DFT results

titanium tungsten oxide TiWO5 in Pmn21, No. 31, +2% strain along [010], no Poisson relaxation / DFT (PBE) / calculated bandgap: 1.50 eV